Computed values

HgIn2Te4 in C2/m, no. 12 | HSE06 | calculated least direct gap 1.57 eV; vs lab value: HgIn2Te4 (phase not stated): smallest direct gap 0.94 eV
LiMnAs in C2, no. 5 | r²SCAN | formation energy -0.3 eV/atom